First-principles data

Crystal & Case & Method & Result \\
\hline
[Zn(NO3)(H2O)5]⁺ in aqueous solution & octahedral, singlet, ligand bound by 1 O; ligand, in any protonation state: nitrate & ωB97M-V/SMD//B3LYP-D4 with no outer waters & Wiberg bond order from Zn to the ligand's O 0.11; lowest Wiberg bond order from Zn to water 0.11; highest Wiberg bond order from Zn to water 0.12 \\
[Zn(HO2)(OH)(H2O)3] in aqueous solution & distorted trigonal bipyramidal, singlet, ligand bound by 1 O, protonated at O; ligand, in any protonation state: peroxide & ωB97M-V/SMD//B3LYP-D4 with no outer waters & Wiberg bond order from Zn to the ligand's O 0.20; Wiberg bond order from Zn to hydroxide 0.25; lowest Wiberg bond order from Zn to water 0.07; highest Wiberg bond order from Zn to water 0.10 \\